First-principles data

RPBE on r²SCAN geometries run on amorphous WSi2 with one W atom replaced by Zr, mean over sites (remark: not checked against measurements; a learned potential made the glass; only 2 sites gave a value; sites were chosen for an easy hop of the host's atom) finished: dopant–vacancy pair binding energy, adjacent W vacancy, positive if attractive = -0.08 eV
PBEsol on r²SCAN geometries run on amorphous W2C with one W atom replaced by Li, mean over sites (remark: not checked against measurements; a learned potential made the glass; only 2 sites gave a value; sites were chosen for an easy hop of the host's atom) finished: dopant–vacancy pair binding energy, adjacent W vacancy, positive if attractive = -0.50 eV
PBEsol on r²SCAN geometries run on amorphous W2C with one W atom replaced by Nb, mean over sites (remark: not checked against measurements; a learned potential made the glass; sites were chosen for an easy hop of the host's atom) finished: dopant–vacancy pair binding energy, adjacent W vacancy, positive if attractive = 0.05 eV, ΔE‡ for the hop into a neighboring W vacancy = 0.61 eV, Ea(vacancy hop) − Ea(W self-hop), from barrier difference minus vacancy binding = -0.37 eV
RPBE on r²SCAN geometries run on amorphous W64B20N16 with one W atom replaced by Bi, mean over sites (remark: not checked against measurements; a learned potential made the glass; only 1 site gave a value; sites were chosen for an easy hop of the host's atom) finished: dopant–vacancy pair binding energy, adjacent W vacancy, positive if attractive = 1.42 eV